First-principles data

1. rhombohedral Ag2TeBr6 in R-3: r2SCAN+D4 crystal density 5.12 g/cc, energy relative to competing phases 5 meV per atom
2. trigonal iron tungsten bromide (Fe2WBr12) in P-31m: r2SCAN+rVV10 crystal density 4.94 g/cc, energy relative to competing phases -1 meV per atom, cohesive energy per atom 3.02 eV atom⁻¹
3. hexagonal Pb5(AsO4)3Cl in P63/m: r2SCAN+rVV10 crystal density 7.42 g/cc, energy relative to competing phases -26 meV per atom, cohesive energy per atom 4.39 eV atom⁻¹ [expt.: density = 7.1 g/cm³ (mimetite)]
4. marokite (CaMn2O4): r2SCAN+U crystal density 4.64 g/cc, energy relative to competing phases -47 meV per atom [expt.: density = 4.64 g/cm³ (marokite, single crystal)]
5. alpha-quartz silicon dioxide, ISPIN = 1: r²SCAN crystal density 2.64 g/cc, cohesive energy per atom 6.47 eV atom⁻¹ [expt.: SiO2 (α-quartz, P3121): cohesive energy = 6.41 eV per atom; SiO2 (α-quartz, P3221): density = 2.648 g/cm³ (calculated from cell)]
6. trigonal potassium chromium trifluoride in P3121: PBE+U crystal density 3.15 g/cc
7. rhombohedral tungsten(III) chloride in R-3: r2SCAN+U crystal density 4.68 g/cc, energy relative to competing phases -134 meV per atom
8. cubic Co-Be compound CoBe5 in F-43m: GGA-PBE crystal density 3.57 g/cc, energy relative to competing phases -5 meV per atom, cohesive energy per atom 4.14 eV atom⁻¹, total DOS at the Fermi energy 0.47 per eV per atom [expt.: CoBe5 (phase not stated): density = 3.446 g/cm³ (X-ray density)]